Calculated properties

[rev-vdW-DF2//r²SCAN+rVV10] bare Al(111), reaction AlHMe2 → AlMe2* + H* (dissociative adsorption), 1.10 nm² cell (remark: r2SCAN+rVV10 missed its lab check on barriers): E_a from the adsorbed state = 0.65 eV, E_TS relative to separated reactants = -0.46 eV, E_a,rev = 0.05 eV
[ωB97M-V//r²SCAN+rVV10] fluorinated α-phase Al2O3(0001) with 15.3 F per square nanometre, ligand transfer F* + In(CH3)3 → CH3* + InF(CH3)2, which hands CH3 to a top Al atom (originally bonded to 3 O and 3 F), 1.37 nm² surface cell (remark: r2SCAN+rVV10 missed its lab check on barriers): E_a from the adsorbed state = 1.35 eV, transition state energy with respect to the separated reactants = 0.89 eV, transition-state energy relative to the adsorbed products = 0.63 eV, overall activation energy with desorption included, taken as the largest climb from any state to a later one = 2.12 eV
[r²SCAN+rVV10] (2×1) Si0.5Ge0.5(100) with one fluorine atom chemisorbed on each atom of the surface dimers, etch step F2(g) → F (on a further Ge) + F (on the site's neighbour Ge and a further Si), with the surface's Ge-Si parted (the first reaction of F2 near the Ge-Ge back bond of (*Ge)(*Si)(*SiF)GeF), near the site: one Ge that starts bonded to Si at 2.37, Ge at 2.43, Ge at 2.45 and Ge at 2.45 Å, 1.22 nm² cell (remark: this method missed its lab check on barriers; another bond may react more easily; no saddle was found; one random arrangement of the alloy; the barrier from the intact adsorbed state is unknown): forward barrier from the starting geometry of the path = 0.00 eV
[r²SCAN+rVV10] α-cristobalite SiO2(101) with 4.9 single silanols per nm², reaction B-O-H* + SiCl4 → B-O-SiCl3* + HCl (next cycle's ligand exchange; following O-H* + BCl3 → O-BCl2* + HCl and then O-BCl2* + H2O → O-BCl(OH)* + HCl and then O-BCl(OH)* + H2O → O-B(OH)2* + HCl; the grafted B is bonded to one O of the surface), 1.63 nm² cell (remark: this method missed its lab check on barriers): activation energy E_a measured from the adsorbed state = 1.09 eV, TS energy relative to isolated reactants = 0.64 eV, reverse energy barrier from the product state before desorption = 1.18 eV, effective barrier with desorption included (largest climb from any state to a later one along the reaction path) = 1.09 eV
[RPBE//r²SCAN+rVV10] θ-TaN(0001) capped by a complete NH layer in place of the next N plane, reaction N-Ta(NMe2)4* + N → N-Ta(NMe2)3(NMeCH2)* + NH (hydrogen abstraction by a radical; following N-H* + Ta(NMe2)5 → N-Ta(NMe2)4* + HNMe2; the grafted Ta is bonded to one N of the surface), 0.89 nm² surface cell (remark: not checked against measurements; its electronic state is in doubt): E_a from the adsorbed state = 0.38 eV, E_TS relative to separated reactants = 0.34 eV, energy barrier of the reverse surface reaction, from adsorbed products = 1.04 eV, overall reaction barrier, maximum energy rise from any state to a subsequent state, including product desorption = 0.50 eV
[rev-vdW-DF2//r²SCAN+rVV10] (0001) surface of β-Si3N4 covered with NH2 (6.0 nm⁻²) and NH (6.0 nm⁻²), reaction N-SiH2(NEt2)* + N2H4 → N-SiH2(NHNH2)* + HNEt2 (co-reactant's ligand exchange; following N-H* + SiH2(NEt2)2 → N-SiH2(NEt2)* + HNEt2; the grafted Si is bonded to one NH of the surface), 1.50 nm² supercell (remark: r2SCAN+rVV10 missed its lab check on barriers): activation energy E_a measured from the adsorbed state = 1.33 eV, TS energy relative to isolated reactants = 0.93 eV, reverse energy barrier from the product state before desorption = 1.24 eV, effective barrier with desorption included (largest climb from any state to a later one along the reaction path) = 1.33 eV
[rev-vdW-DF2//r²SCAN+rVV10] AlN(0001) surface with hydrogen adatoms, reaction GaCl(g) + H* → GaHCl* (insertion in a surface bond) at a surface Al atom, 0.75 ML H coverage, 1.00 nm² surface cell (remark: not checked against measurements; a lower path may exist; other bonds change too): forward barrier from the beginning of the reaction path = 2.61 eV, E_TS relative to separated reactants = 0.23 eV, E_a,rev = 2.23 eV
[rev-vdW-DF2//r²SCAN+rVV10] otherwise clean Si(001)-2×1, reaction SnCl3* → SnCl2* + Cl* (decomposition of an adsorbed fragment; the group's Cl moves to a surface Si atom that is three or more bonds from its site, and its Sn atom bonds to a surface Si atom that is three or more bonds from its site) at neighbouring atoms of two dimers in one row (Si-SnCl3 and Si-Cl), 2.36 nm² cell (remark: r2SCAN+rVV10 missed its lab check on barriers; a state with two lone dangling bonds may have a lower, spin-polarized form; the surface rearranged as it relaxed): E_a = 0.33 eV, E_a,rev = 0.38 eV
[RPBE//r²SCAN+rVV10] a-InGaZnO4 surface with an areal OH density of 6.9 × 10¹⁴ cm⁻², reaction O-SiMe2(NMe2)* + H2O → O-SiMe2(OH)* + HNMe2 (co-reactant's ligand exchange; following O-H* + SiMe2(NMe2)2 → O-SiMe2(NMe2)* + HNMe2; the grafted Si is bonded to one O of the surface), 1.16 nm² supercell (remark: r2SCAN+rVV10 missed its lab check on barriers; a higher saddle may lie on the way; one patch of a glass that a learned potential made): activation energy, taken as the largest minimum-to-saddle rise = 1.11 eV, TS energy relative to isolated reactants = 0.88 eV, reverse barrier, transition-state energy minus that of an intermediate = 0.24 eV
[rev-vdW-DF2//r²SCAN+rVV10] In0.5Ga0.5P(001) 2×2 surface under H coverage, reaction Ga(C2H5)3(g) + H* → Ga(C2H5)2* + C2H6(g) (exchange with a surface group; the molecule's C atom bonds to the surface group's H atom, and the rest of the molecule stays on the surface) at a surface P atom, a single H on every dimer, surface cell of 1.28 nm² (remark: not checked against measurements; one random arrangement of the alloy): E_a from the adsorbed state = 0.90 eV, E_TS relative to separated reactants = -0.26 eV, energy barrier of the reverse surface reaction, from adsorbed products = 1.22 eV, overall reaction barrier, maximum energy rise from any state to a subsequent state, including product desorption = 0.90 eV
[rev-vdW-DF2//r²SCAN+rVV10] clean monoclinic HfO2(-111), reaction ZrCp(NMe2)3 → Zr(C5H5)(NMe2)2* + NMe2* (dissociative adsorption), 1.31 nm² surface cell (remark: r2SCAN+rVV10 missed its lab check on barriers; a more strongly bound state lies off this path): E_a from the adsorbed state = 0.69 eV, effective energy barrier (largest climb from any state to any later state on the path) = 0.69 eV
[HSE06-D3(BJ)//r²SCAN+rVV10] bare Ge(100), with buckled dimers (p(2×2)), reaction AlMe2* → AlMe* + Me* (further dissociation; following AlMe3 → AlMe2* + Me*; the grafted Al is bonded to two Ge of the surface), 1.28 nm² cell (remark: not checked against measurements): E_a = 0.81 eV, E_a,rev = 1.04 eV